DFT results

α-cristobalite SiO₂(101) surface with 4.9 single silanol groups per nm², band of the Si-O stretch of OH bonded to Mg and Si (3 modes per cell) at the reacting site after the step Mg-O-H* + HfCl4 → Mg-O-HfCl3* + HCl (earlier: MgCp2 binds at O-H and loses Cp as CpH, then H2O replaces the grafted group's Cp with OH, releasing CpH), in-plane cell area of 1.6 nm² by rev-vdW-DF2 (remark: not checked against measurements; the product may have lower forms) → IIR per cell (E ⊥ surface) 200 km/mol
otherwise H-covered Si(111), band of the Si-Si stretch of SiH3 bonded to Si (mixed with the motion of the slab's own bonds; 2 modes per cell) at the reacting site after the step Si2H6(g) → SiH3* + SiH3* (at two neighbouring top atoms (bare Si and bare Si)), 1.2 nm² cell by PBEsol (remark: not checked against measurements; the product may have lower forms) → IIR per cell (E ⊥ surface) 0.2 km/mol